Simulation summary

At the r2SCAN+rVV10 level, YNb2B6 (space group P6/mmm) shows a density of states within about 0.2 eV of the Fermi level of 0.225 states/eV per atom.